First-principles data

Formula; Space group; System; Method; Remark; Result; observed
ditantalum nitride; Pnnm, #58; -; r2SCAN; -; bulk modulus 298 GPa; Ta2N (phase not stated): bulk modulus 360 GPa
CaLaAs2; P6_3/mmc, #194; -; r2SCAN; -; volume 28 Å³ per atom; -
LiAl2NbN4; P21; -; r2SCAN; -; net magnetic moment 0.0 μB per atom; -
Ca3LaGe4; Pmm2, #25; -; r2SCAN; -; "largest atomic moment 0.06 μB; magnetisation 0.02 T; size of the spin polarisation at Fermi level 3 %"; -
(10-1) Cr2TiO5 surface; C2/c, #15; -; r²SCAN+U; -; surface energy 1.3 J/m²; -
ordered Zr0.75Ti0.25Ta4N6; C2/m, #12; -; r2SCAN; -; volume 11 Å³ per atom; -
MgZn2Se2S; P3m1, #156; bands: hse06, direction: fastest, kelvin: 300, field: 100, length: 50, mass: 0.1; ensemble Monte Carlo (on r²SCAN's valleys corrected by HSE06, with an input set by hand); with an input chosen by hand; "maximum drift velocity of electrons 2.33 10⁷ cm/s; field at which electrons reach 90% of their maximum velocity 28 kV/cm; field at the electrons' peak velocity 36 kV/cm; fall of the electrons' velocity between the field of its maximum and twice that field 38 %; drift velocity of electrons at 100 kV/cm 1.14 10⁷ cm/s; mean energy of electrons at 100 kV/cm 1.031 eV"; -
KSbO3; R-3; -; HSE06; -; calculated least direct gap 4.84 eV; -